First-principles data

With r²SCAN, we obtain for Sc2Se3 [C2/m] an electrons per atom (filled shells, Sc 3d) of 1.6, an electrons per atom (filled shells, Se 4p) of 4.7 and a band centre from the valence band top (filled shells, Se 4p) of -2.36 eV.